Calculated properties

Crystal	Space group	System	Method	Remark	Result
amorphous In-Ga-Zn oxide (In:Ga:Zn = 1:1:2)	-	O atom (neighbours Ga at 1.84 Å (which has 4 O), Zn at 1.95 Å (4 O), Zn at 1.95 Å (4 O), Zn at 2.41 Å (4 O); 2.58 Å from the defect) at an O vacancy holding one H (charge +1; as H on metal; the missing O was bonded to 1 In and 2 Zn; nearest metals Zn at 1.8 Å, Zn at 1.9 Å, In at 2.8 Å, Zn at 2.8 Å and Zn at 3.3 Å)	r²SCAN ΔSCF	not checked against measurements; a learned potential made the glass; without the cell's charged background, about 0.2 eV higher per unit of positive charge	O 1s core-level binding energy shift relative to the O average in the defect-free film 0.47 eV
gas-phase dissociation InCl2(OtBu) → InCl(OtBu) + Cl	-	-	ωB97M-V//ωB97X-D3(BJ)	not checked against measurements	bond dissociation energy (BDE) at 0 K 3.77 eV
SiF(ads) on W(110)	-	surface cell area 1.14 nm²	rev-vdW-DF2	-	work function at an adsorbate density of 12.3 nm⁻² 6.34 eV; mean atoms-in-molecules (Bader) net charge per adsorbate at 12.3 per square nanometre -0.11 e
a 4-atom Al cluster on Al(111)	-	unreacted with the surface	RPBE	the same calculation in r2SCAN+rVV10 missed its lab check	energy of the heaped or upright form less the flat-lying form 0.38 eV
α-Al2O3	R-3c	Mg on Al's site, in the growth that favours it most, with chemical potentials relative to the elements of -5.14 eV for Mg and -6.62 eV for Al	r²SCAN with HSE06 band edges + a polaron self-interaction correction	not checked against measurements	E_form at the VBM (q = 0) 2.08 eV
m-zirconium oxide	-	K in an interstitial position (K_i)	DD-RSH-CAM	a lower state may be missing; the carriers may be the host's own; this method missed its lab check on levels	PL band width W(300 K) for hole capture by the 0 state 0.59 eV
gas-phase ion-pair formation e⁻ + WF5(NEtMe) → WF5⁻ + NEtMe⁺ (rearranged) + e⁻	-	-	r²SCAN-D4//ωB97X-D3(BJ)	not checked against measurements	thermochemical threshold at 0 K 6.49 eV
gas-phase ion-pair formation e⁻ + BMe2(NEtMe) → BMe(NEtMe)⁺ + CH3⁻ + e⁻	-	-	B2GP-PLYP-D3(BJ)//ωB97X-D3(BJ)	not checked against measurements	thermochemical threshold at 0 K 9.77 eV
Al3Sc (scandium trialuminide)	Pm-3m	P bound to the Sc vacancy	r²SCAN+rVV10 on rescaled r²SCAN geometries	not checked against measurements	base-10 logarithm of the number of vacancies per host atom needed to bind half of the phosphorus atoms at 100 °C -19.5; base-10 logarithm of the number of vacancies per host atom needed to bind half of the phosphorus atoms at 400 °C -11.1; base-10 logarithm of the number of vacancies per host atom needed to bind half of the phosphorus atoms at 800 °C -7.3
amorphous 1:1:4 indium-gallium-zinc oxide	-	In atom (bonded to 5 O; 3.81 Å from the defect) at an O vacancy (charge 0; the missing O was bonded to 2 In and 2 Zn; nearest metals In at 1.8 Å, In at 2.2 Å, Zn at 2.4 Å, Zn at 3.0 Å and Zn at 3.4 Å)	HSE06 on r²SCAN geometries	such values missed their lab check, which had only other elements; a learned potential made the glass; it may ionize in a larger cell	nuclear quadrupole interaction constant C_Q(¹¹⁵In) -197 MHz
initially clean AlN(10-10) after adsorption of 4.3 F atoms per nm²	-	reaction 1/2 F2(g) → F(surface), 0.93 nm² surface cell	r²SCAN+rVV10	not checked against measurements; a rebuilt layer, which a real surface needn't reach	average ΔE of reaction over the coverage range from zero to the present coverage -4.27 eV; incremental reaction energy, averaged from 2.2 per nm² up to this coverage -4.47 eV
gas-phase dissociative ionization e⁻ + RhCp(OH2) → Rh(OH2)⁺ + Cp + 2 e⁻	-	-	PBE0-D3(BJ)//ωB97X-D3(BJ)	not checked against measurements; a structure keeps a stray imaginary mode	thermochemical threshold at 0 K 9.62 eV